Crystal, Space group, Case, Method, Volume [Å³ per atom]
Ni₃CuAl₄, P4/mmm, -, r2SCAN, 12.0
SrCa3S4, P4/mmm, +0.75% uniaxial strain along [110], HSE06, 24.4